crystal	case	functional	remark	result
clean Mo(110)	Cl atom (in Cl2Mo; bonded to Mo, and to 2 Mo of the surface) of the adsorbed product of the step MoCl3* → MoCl2* + Cl* (earlier: MoCl5 dissociates at its bond to Cl, then the fragment gives Cl to the face), adsorbed at an areal density of 0.89/nm²	RPBE ΔSCF on r2SCAN+rVV10 geometries	not checked against measurements; the product may have lower forms	chemical shift of the chlorine 2p3/2 binding energy relative to chlorine bonded to hydrogen in HCl vapour, corrected by adding the work function of the adsorbate-free surface -3.42 eV
the reaction CH2NH2* → CHNH2* + H* on Si-terminated IrSi(011) (axes b < a < c)	-	harmonic transition-state theory on optB88-vdW//rev-vdW-DF2	the same calculation in rev-vdW-DF2 missed its lab check on barriers	log10(k_1/s⁻¹), forward step, T = 200 °C 7.3; log10(k_1/s⁻¹), forward step, T = 300 °C 8.4; log10(k_1/s⁻¹), forward step, T = 400 °C 9.2; log10 k_b (s⁻¹ per site, unit coverages) at 300 °C 10.7
amorphous InGaZnO4 of low density (4.75 g/cm³)	Ga atom (neighbours O at 1.83, 1.85 and 1.92 Å; H at 1.61 Å; nearest metal In at 2.90 Å; 1.61 Å from the defect) at interstitial H (charge -1; as H on metal; nearest metals Ga at 1.6 Å, In at 2.2 Å, Zn at 3.5 Å, Zn at 3.8 Å and In at 4.0 Å)	DFT (r2SCAN)	such values missed their lab check; a learned potential made the glass; usually not the lowest form at this charge	C_Q(⁷¹Ga) 13.7 MHz; quadrupolar asymmetry parameter η_Q 0.74
Sn-substituted anatase TiO2 (5 Sn on Ti sites per 8 formula units)	stress-free P2 structure, one SQS configuration, indexed on the ideal anatase cell with a ≤ b, 0 K single-domain value at constant strain	DFT (LDA)	the same calculation in r2SCAN+rVV10 missed its lab check	smallest eigenvalue of the static dielectric tensor 11.6; principal static dielectric constant ε_2 (ε_1 ≤ ε_2 ≤ ε_3) 15.1; static relative permittivity ε_r (maximum principal value) 16.7
the aqueous cleavage of the B-F bond of [B(OH)3-F]⁻ by water (helped by HF)	3 further explicit waters, etchant at 1 mol/L, an alternative to the lowest path found, dissociative path	LC-ωPBE-D3(BJ)/SMD//B3LYP-D4	this method missed its lab check	Δ‡G at 25 °C (greatest increase from the reactants or any preceding local minimum) 41.4 kJ mol⁻¹
2×1 reconstruction of the Si0.5Ge0.5 (100) surface terminated with one hydrogen per dimerized atom	reaction Ge-H* + Ru(tmm)(CO)3 → Ge-Ru(CO)3(tmm·H)* (Ru(tmm)(CO)3 = tricarbonyl(trimethylenemethane)ruthenium), A = 1.22 nm² per cell	optB88-vdW//r2SCAN+rVV10	not checked against measurements; one random arrangement of the alloy	energy of the adsorbed products relative to the separated reactants -1.21 eV
BH adlayer on the W(110) surface	in-plane cell area 1.14 nm²	rev-vdW-DF2	-	adlayer formation energy per adsorbate at 0.9/nm², with gaseous BH3 and H2 as reference states -1.94 eV; adlayer formation energy per adsorbate at 5.3/nm², with gaseous BH3 and H2 as reference states -2.15 eV; adlayer formation energy per adsorbate at 7.9/nm², with gaseous BH3 and H2 as reference states -2.08 eV; adlayer formation energy per adsorbate at 14.1/nm², with gaseous BH3 and H2 as reference states -2.01 eV; adlayer formation energy per adsorbate at 16.7/nm², with gaseous BH3 and H2 as reference states -1.87 eV; adlayer formation energy per adsorbate at 19.3/nm², with gaseous BH3 and H2 as reference states -1.75 eV
gas-phase dissociation 2-C4F8 → CF3CFCF + CF3	parent molecule: (E)-octafluoro-2-butene	B2GP-PLYP-D3(BJ)//ωB97X-D3(BJ)	not checked against measurements	bond dissociation energy at 0 K 4.34 eV
polar orthorhombic Hf0.5Zr0.5O2 (space group 29) with a cation-site Ti fraction of 6.25%	σ = 0, single SQS configuration, Hf15Zr15Ti2O64	DFT-PBEsol	not checked against measurements	⟨ε_∞⟩ 5.47
amorphous HfO2 with a surface F density of 6.7 nm⁻²	reaction F* + aniline → NHPh* + HF, A = 1.19 nm² per cell	ωB97M-V//r2SCAN+rVV10	r2SCAN+rVV10 missed its lab check on barriers; one patch of a glass that a learned potential made; the slab has a lower form	saddle-point energy relative to the isolated reactants 0.42 eV
a Ga dangling bond (backed by three N) near the interface of Si3N4 on the polar faces of Al0.25Ga0.75N	0.6 Å into the Al0.25Ga0.75N from interface 1, the metal face, (0001), of Al0.25Ga0.75N against Si3N4, total charge 0, reaction: Ga• + H2 → Ga-H + H	RPBE	one path at one site in one model; the released atom ends up bonded, not free; an end point may not be fully relaxed; more than one step, with one saddle converged; the path dips below its start; not checked against measurements	barrier for the forward reaction 0.34 eV
amorphous In-Ga-Zn-O (In:Ga:Zn = 5:1:3)	Ga atom (with a share of the trapped electrons; neighbours O at 1.86, 1.91 and 1.94 Å; nearest metal Zn at 2.38 Å; 1.71 Å from the defect) at an O vacancy (charge 0; the missing O was bonded to 2 In, 1 Ga and 1 Zn; nearest metals Ga at 1.7 Å, Zn at 1.7 Å, In at 2.5 Å, In at 3.0 Å and Ga at 3.5 Å)	HSE06 ΔSCF on r2SCAN geometries	not checked against measurements; a learned potential made the glass	XPS chemical shift ΔE_b of the Ga 2p level relative to its mean in the defect-free film -0.85 eV